{"formula": "regular Hf atom (as a self-trapping site) near the interface of HfO2/SiO2 on Si(110)", "case": "1.8 Å into the amorphous HfO2 from interface 3, the second interface of SiO2 with HfO2, at a site bonded to 5 O, Fermi level at the VBM of Si", "xc": "DFT-HSE06", "remark": "one site in one model; not checked against measurements", "energy to form charge state 0 from the neutral as-built site [eV]": 0.00}